ωB97M-V/SMD//B3LYP-D4 with 12 explicit outer waters plus a DLPNO-CCSD(T) correction found without them run on the aqueous equilibrium [Se(OH)3]⁺ ⇌ [SeO(OH)2] + H⁺ (remark: the same calculation in ωB97M-V/SMD missed its lab check; the method's mean absolute error on like measurements is 1.9 log units) finished: pKa at 25 °C = -3.0